Calculated properties

| Crystal | System | Theory | Remark | Result |
|---|---|---|---|---|
| Pca2₁ HfO2 with Sr on 6.25% and Nb on 12.5% of the cation sites | stress-free, one quasi-random Hf26Nb4Sr2O64 cell, single domain, axis 1 the long one and 3 along the polarization as counted from fluorite | r2SCAN+rVV10 | not checked against measurements | piezoelectric constant e33 -1.20 C/m2; piezoelectric constant e31 -2.21 C/m2; piezoelectric constant e32 -1.80 C/m2; piezoelectric constant e15 -0.19 C/m2; piezoelectric constant e24 0.83 C/m2 |
| C-doped Pca2₁ HfO2 with C substituting on 1.56% of the anion sublattice and compensating O vacancies on 1.56% of O sites | stress-free, Hf32CO62 cell, single domain, axis 1 the long one and 3 along the polarization as counted from fluorite | HSE06 | not checked against measurements | piezoelectric constant e33 -1.00 C/m2; piezoelectric constant e31 -1.67 C/m2; piezoelectric constant e32 -1.18 C/m2; piezoelectric constant e15 -0.23 C/m2; piezoelectric constant e24 0.61 C/m2 |
| Pca2₁ HfO2 with 6.25% Y on cation sites and 3.12% H on anion sites | stress-free, one quasi-random Hf30Y2O62H2 cell, single domain, axis 1 the long one and 3 along the polarization as counted from fluorite | r2SCAN | not checked against measurements | piezoelectric constant e33 -1.22 C/m2; piezoelectric constant e31 -1.67 C/m2; piezoelectric constant e32 -1.40 C/m2; piezoelectric constant e15 -0.25 C/m2; piezoelectric constant e24 0.58 C/m2 |
| polar o-phase ZrO2 (Pca2_1) doped with Sr on 3.12% of cation sites, with 1.56% of the O sites vacant for charge compensation and a further 3.12% vacant uncompensated | stress-free, one quasi-random Zr31SrO61 cell, single domain, axis 1 the long one and 3 along the polarization as counted from fluorite | HSE06 | not checked against measurements | piezoelectric constant e33 -1.44 C/m2; piezoelectric constant e31 -1.42 C/m2; piezoelectric constant e32 -1.56 C/m2; piezoelectric constant e15 -0.23 C/m2; piezoelectric constant e24 0.58 C/m2 |
| polar orthorhombic (Pca21) HfO2 with Ba on 6.25% of the cation sites and W on 6.25% of the cation sites | stress-free, one quasi-random Hf28Ba2W2O64 cell, single domain, axis 1 the long one and 3 along the polarization as counted from fluorite | PBEsol | not checked against measurements | piezoelectric constant e33 -1.72 C/m2; piezoelectric constant e31 -2.50 C/m2; piezoelectric constant e32 -1.49 C/m2; piezoelectric constant e15 -0.28 C/m2; piezoelectric constant e24 0.65 C/m2 |
| Pca2₁ HfO2 with La on 6.25% and V on 6.25% of the cation sites | stress-free, one quasi-random Hf28La2V2O64 cell, single domain, axis 1 the long one and 3 along the polarization as counted from fluorite | LDA | not checked against measurements; functionals disagree widely | piezoelectric constant e33 -1.91 C/m2 |
| Pca2₁ Hf0.5Zr0.5O2 with 3.12% Al on cation sites and 1.56% H on anion sites | stress-free, one quasi-random Zr16Hf15AlO63H cell, single domain, axis 1 the long one and 3 along the polarization as counted from fluorite | LDA | not checked against measurements | piezoelectric constant e33 -1.75 C/m2; piezoelectric constant e31 -1.27 C/m2; piezoelectric constant e32 -1.54 C/m2; piezoelectric constant e15 -0.18 C/m2; piezoelectric constant e24 0.75 C/m2 |
| polar orthorhombic (Pca21) ZrO2 with Si on 3.12% of the cation sites and Sn on 3.12% of the cation sites | stress-free, one quasi-random Zr30SiSnO64 cell, single domain, axis 1 the long one and 3 along the polarization as counted from fluorite | LDA | not checked against measurements | piezoelectric constant e33 -2.09 C/m2; piezoelectric constant e31 -1.89 C/m2; piezoelectric constant e32 -2.04 C/m2; piezoelectric constant e15 -0.30 C/m2; piezoelectric constant e24 0.92 C/m2 |
| Pca2₁ ZrO2 with Ca on 3.12% and W on 3.12% of the cation sites | stress-free, one quasi-random Zr30CaWO64 cell, single domain, axis 1 the long one and 3 along the polarization as counted from fluorite | LDA | not checked against measurements | piezoelectric constant e33 -1.80 C/m2; piezoelectric constant e31 -1.41 C/m2; piezoelectric constant e32 -1.70 C/m2; piezoelectric constant e15 -0.19 C/m2; piezoelectric constant e24 0.78 C/m2 |
| Hf0.5Zr0.5O2 (polar orthorhombic Pca2₁) doped with Ba on 6.25% of the cation sublattice and charge-balanced by vacancies on 3.12% of O sites | (111) film at 0% biaxial strain, one quasi-random Hf15Zr15Ba2O62 cell, single domain, axis 1 the long one and 3 along the polarization as counted from fluorite | r2SCAN | not checked against measurements | piezoelectric constant e33 -1.41 C/m2; piezoelectric constant e31 -1.79 C/m2; piezoelectric constant e32 -2.01 C/m2; piezoelectric constant e15 -0.40 C/m2; piezoelectric constant e24 0.48 C/m2 |
| wurtzite AlN with In on 16.7% of the cation sites and La on 16.7% of the cation sites | stress-free, one quasi-random Al32In8La8N48 cell, single domain | LDA | not checked against measurements | piezoelectric constant e33 1.34 C/m2; piezoelectric constant e31 -0.64 C/m2; piezoelectric constant e15 -0.56 C/m2; e31,f -1.13 C/m2 |
| Cd-doped wurtzite ZnS with Cd on 50% of cation sites | stress-free, one quasi-random Zn24Cd24S48 cell, single domain | LDA | not checked against measurements | piezoelectric constant e33 0.34 C/m2; piezoelectric constant e31 -0.22 C/m2; piezoelectric constant e15 -0.16 C/m2; e31,f -0.36 C/m2 |